Simulation summary

PET-OMat-S (machine-learned potential) gives Se substituting for P (site 1 of 2) in In4P2AsSb (I-4) (1 in 10) an energy of substitution of -0.58 eV.
DFT-LDA predicts that sodium at the lead position (site 1 of 2) in Pb<sub>3</sub>O<sub>4</sub> (lead(II,IV) oxide) (Pbam, orthorhombic) (site fraction 1/12) (remark: doubtful: it includes the strain energy of another functional's geometry) has an energy of substitution of 2.36 eV.
DFT-LDA predicts that indium at the gallium position in Al<sub>3</sub>GaPAs<sub>3</sub> (Pmm2, orthorhombic) (site fraction 1/4) (remark: doubtful: it includes the strain energy of another functional's geometry) has an energy of substitution of 0.32 eV.
rVV10 gives aluminum at the selenium position in AgSe<sub>2</sub>NbO<sub>7</sub> (Cmcm, orthorhombic) (site fraction 1/8) an energy of substitution of -3.88 eV.
DFT-LDA predicts that hafnium at the tantalum position in Mo<sub>2</sub>W<sub>3</sub>Ta<sub>2</sub> (C2/m, monoclinic) (site fraction 1/8) (remark: doubtful: it includes the strain energy of another functional's geometry) has an energy of substitution of 0.54 eV.
GGA-PBEsol gives zinc at the indium position in AlGa<sub>2</sub>InP<sub>4</sub> (Pm, monoclinic) (site fraction 1/4) an energy of substitution of 0.40 eV.
rev-vdW-DF2 gives carbon at the sulfur position in GeS<sub>2</sub> (germanium disulfide) (P4<sub>2</sub>/nmc, tetragonal) (site fraction 1/16) an energy of substitution of 4.86 eV.
HSE predicts that antimony at the bismuth position in BiNi<sub>2</sub>ZrSc<sub>4</sub> (Fmmm, orthorhombic) (site fraction 1/4) has an energy of substitution of -0.72 eV.
vdW-DF-cx predicts that cobalt at the nickel position (site 3 of 3) in Ni<sub>7</sub>W (P-6m2, hexagonal) (site fraction 1/21) (remark: doubtful: it includes the strain energy of another functional's geometry) has an energy of substitution of 0.13 eV.
OFR2 predicts that lutetium at the yttrium position in YLa<sub>4</sub>Mg<sub>3</sub> (P4/mmm, tetragonal) (site fraction 1/4) (remark: doubtful: it includes the strain energy of another functional's geometry) has an energy of substitution of 0.00 eV.
PET-OMat-S (machine-learned potential) predicts that Co substituting for Ir in Ti6IrPd (Pm-3) (1 in 4) has an energy of substitution of 1.83 eV.
GGA-PBEsol predicts that gold at the copper position (site 1 of 2) in GaZnCu<sub>6</sub> (P-6m2, hexagonal) (site fraction 1/18) has an energy of substitution of 0.00 eV.
r²SCAN predicts that chlorine at the oxygen position (site 3 of 3) in BaI<sub>2</sub>O<sub>6</sub> (C2/c, monoclinic) (site fraction 1/24) has an energy of substitution of 1.83 eV.
r²SCAN predicts that Cd substituting for Pd (site 1 of 3) in Pd2Au3Cu (C2/m) (1 in 12) has an energy of substitution of -0.73 eV.
HSE gives cadmium at the titanium position (7-fold site) in Ti<sub>5</sub>Se<sub>4</sub> (I4/m, tetragonal) (site fraction 1/15) (remark: doubtful: it includes the strain energy of another functional's geometry) an energy of substitution of 2.56 eV.
PET-OMAD-S (machine-learned potential) gives Zn substituting for Ga (site 3 of 4) in Ga4AlPSb4 (R3m) (1 in 12) an energy of substitution of 0.44 eV.
r²SCAN gives Se substituting for P (next to 1 Al and 3 In) in InAl3P2As2 (P3m1) (1 in 18) an energy of substitution of 0.67 eV.
r²SCAN predicts that gallium at the indium position (site 3 of 4) in Sn<sub>3</sub>In<sub>4</sub>O<sub>12</sub> (P1, triclinic) (site fraction 1/8) (remark: doubtful: the cell isn't fully relaxed) has an energy of substitution of -0.12 eV.
r²SCAN predicts that cobalt at the palladium position (next to 8 Pd and 4 Ti) in Pd<sub>6</sub>TiSc (P4/mmm, tetragonal) (site fraction 1/24) (remark: doubtful) has an energy of substitution of 0.68 eV.
GGA-PBEsol predicts that phosphorus at the selenium position (site 3 of 3) in Sc<sub>6</sub>BSe<sub>5</sub> (C2/m, monoclinic) (site fraction 1/15) has an energy of substitution of 0.35 eV.
HSE predicts that sulfur at the oxygen position (site 7 of 9) in W<sub>2</sub>La<sub>2</sub>O<sub>9</sub> (P-1, triclinic) (site fraction 1/18) has an energy of substitution of 3.72 eV.
GGA-PBEsol gives zinc at the boron position (next to 3 As and 1 P) in B<sub>4</sub>NP<sub>2</sub>As (Cm, monoclinic) (site fraction 1/16) an energy of substitution of 2.30 eV.
GGA-PBEsol predicts that iron at the palladium position (11-fold site) in Pd<sub>2</sub>Si (palladium silicide) (P31m, trigonal) (site fraction 1/18) has an energy of substitution of 1.40 eV.
rVV10 predicts that antimony at the arsenic position in AsP<sub>3</sub> (Cm, monoclinic) (site fraction 1/12) has an energy of substitution of 0.29 eV.
r²SCAN predicts that gallium at the zinc position (site 1 of 3) in Zn<sub>4</sub>Ag<sub>3</sub>MgBa<sub>2</sub> (C222, orthorhombic) (site fraction 1/12) has an energy of substitution of -0.25 eV.
AM05 gives iron at the germanium position in A15 niobium-germanium (site fraction 1/8) (remark: doubtful: it includes the strain energy of another functional's geometry) an energy of substitution of 1.19 eV.
r2SCAN+SOC predicts that zirconium at the niobium position in NbSc<sub>2</sub>Si<sub>2</sub> (P4/mbm, tetragonal) (site fraction 1/6) has an energy of substitution of -0.18 eV.
HSE predicts that zinc at the aluminum position in AlZr<sub>3</sub>C<sub>2</sub> MAX phase (P6<sub>3</sub>/mmc, hexagonal) (site fraction 1/6) has an energy of substitution of 0.82 eV.
PET-OMat-S (machine-learned potential) predicts that platinum at the nickel position in Heusler Ni<sub>2</sub>LiGe (Fm-3m, cubic) (site fraction 1/16) has an energy of substitution of -0.34 eV.
r2SCAN+SOC gives zinc at the gallium position in AlGa<sub>2</sub>In<sub>2</sub>Sb<sub>5</sub> (I-4m2, tetragonal) (site fraction 1/6) (remark: doubtful: it includes the strain energy of another functional's geometry) an energy of substitution of 0.44 eV.
r2SCAN+D3(BJ) predicts that chlorine at the sulfur position in SnTaSSe<sub>3</sub> (P3m1, trigonal) (site fraction 1/4) has an energy of substitution of -0.68 eV.
GGA-PBEsol gives indium at the cadmium position (next to 1 S and 3 Se) in Cd<sub>2</sub>Mg<sub>2</sub>S<sub>3</sub>Se (P3m1, trigonal) (site fraction 1/8) an energy of substitution of 1.04 eV.